When C on Si's site next to C on Si's site in beta-Si3N4 [P63/m] (charge -2) is calculated with r2SCAN (remark: such values missed their lab check), the defect-induced change in the 1s binding energy of one nitrogen atom 6.0 Å from the center of the defect (initial-state model, relative to the perfect crystal) is -1.03 eV.